| formula | case | functional | remark | segregation energy, atomic layer 9 → atomic layer 3 (negative values favor segregation) [eV] | ΔE_seg, 9th → 5th atomic layer (< 0 if favourable) [eV] | E_seg (atomic layer 9 → 7, negative = favorable) [eV] |
|---|---|---|---|---|---|---|
| clean GaAs(001)-c(4×4)β, strained by −3.0% in its plane | neutral In atom on Ga's site, surface supercell of 1.20 nm² | r2SCAN+rVV10 | this method missed its lab check | -0.25 | -0.05 | -0.04 |